Calculated properties

* α-cristobalite SiO2(101) slab bearing 4.9 single silanols (≡Si-OH) per square nanometer of surface, band of the Si-O stretch of O bonded to Si and Sn (mixed with the Sn-O stretch of O bonded to Si and Sn; one mode per cell) at the reacting site before the step Sn-O-H* + HfCl4 → Sn-O-HfCl3* + HCl (earlier: SnCl4 binds at O-H and loses Cl as HCl, then H2O replaces the grafted group's Cl with OH, releasing HCl (three times)), 1.6 nm² surface cell: rev-vdW-DF2 mean length of the stretching bonds 1.620 Å
* bare (0001)-oriented Ru, band of the symmetric Ru-B stretch of B bonded to three Ru (one mode per cell) at the reacting site after the step BH3 → BH2* + H*, 1.0 nm² surface cell: PBEsol (remark: the product may have lower forms) mean length of the stretching bonds 2.071 Å
* a-InGaZnO4 (6.9 OH/nm²), band of the symmetric Ga-O stretch of OH bonded to Ga and W (mixed with the bend of OH bonded to Ga and W; one mode per cell) at the reacting site after the step O-WF5* + H2O → O-WF4(OH)* + HF (earlier: WF6 binds at O-H and loses F as HF), 1.2 nm² surface cell: r2SCAN+rVV10 (remark: one small patch, and a learned potential made the glass; the product may have lower forms) mean length of the stretching bonds 1.962 Å, Cartesian force constant between the bond's two atoms (along the bond) 6.9 eV/Å², share of the named motion in the band 42 %
* β-Si3N4(0001) with surface densities of 6.0 nm⁻² for NH2 and 6.0 nm⁻² for NH, band of the symmetric N-H stretch of NH2 bonded to Si (one mode per cell) at the reacting site after the step N-H* + HfBr4 → N-HfBr3* + HBr, 1.5 nm² surface cell: rev-vdW-DF2 (remark: the product may have lower forms) mean length of the stretching bonds 1.022 Å
* otherwise uncovered (001) face of silicon in its 2×1 reconstruction, band of the antisymmetric Ge-Si stretch of SiH bonded to two Ge and Si (mixed with the motion of the slab's own bonds; one mode per cell) at the reacting site after the step SiH2* → SiH* + H* (bridging neighbouring atoms of two dimers in one row (Ge and Ge)), 2.4 nm² surface cell: r2SCAN+rVV10 (remark: the product may have lower forms) mean length of the stretching bonds 2.394 Å, Cartesian force constant between the bond's two atoms (along the bond) 6.7 eV/Å², share of the named motion in the band 57 %
* bare (111)-oriented Al, band of the Al-N stretch of N bonded to Al and two C (mixed with the symmetric N-C stretch of CH3 bonded to N; one mode per cell) at the reacting site after the step SiMe3(NMe2) → SiMe3* + NMe2*, 1.1 nm² surface cell: PBEsol (remark: the product may have lower forms) mean length of the stretching bonds 1.853 Å
* hydroxylated m-HfO2(-111) with 2.3 terminal and 2.3 bridging OH groups per nm², band of the antisymmetric Hf-O stretch of O bonded to two Hf and Ru (mixed with the antisymmetric Hf-O stretch of O bonded to three Hf and Ru; Ru-C stretch of CH bonded to two C and Ru; one mode per cell) at the reacting site after the step O-H* + RuCp2 → O-Ru(C5H5)* + CpH, 1.3 nm² surface cell: rev-vdW-DF2 (remark: the product may have lower forms) mean length of the stretching bonds 2.070 Å
* bare m-ZrO2(-111), band of the antisymmetric Si-C stretch of CH3 bonded to Si (mixed with the rock of CH3 bonded to Si; 2 modes per cell) at the reacting site after the step SiMe3(NMe2) → SiMe3* + NMe2*, 1.3 nm² surface cell: PBEsol (remark: the product may have lower forms) mean length of the stretching bonds 1.872 Å
* bare Mo(110), band of the C-H stretch of CH3 bonded to Mo and Si (the 2nd highest in wavenumber of 3 such; one mode per cell) at the reacting site before the step F* + SiMe3* → SiMe3F (earlier: SiMe3F dissociates at its bond to F), 1.1 nm² cell: r2SCAN+rVV10 mean length of the stretching bonds 1.124 Å, Cartesian force constant between the bond's two atoms (along the bond) 21.9 eV/Å²
* hydroxylated α-Al2O3(0001) (15.3 bridging OH/nm²), band of the Hf-O stretch of OH bonded to Hf (mixed with the symmetric Al-O stretch of OH bonded to two Al and Hf; one mode per cell) at the reacting site after the step O-HfCl3* + H2O → O-HfCl2(OH)* + HCl (earlier: HfCl4 binds at O-H and loses Cl as HCl), 1.4 nm² surface cell: rev-vdW-DF2 (remark: the product may have lower forms) mean length of the stretching bonds 1.984 Å
* bare (111)-oriented Ir, band of the symmetric Si-C stretch of CH3 bonded to Si (one mode per cell) at the reacting site before the step SiMe3* → SiMe2* + Me* (earlier: SiMe3(NMe2) dissociates at its bond to NMe2), 1.0 nm² surface cell: PBEsol mean length of the stretching bonds 1.890 Å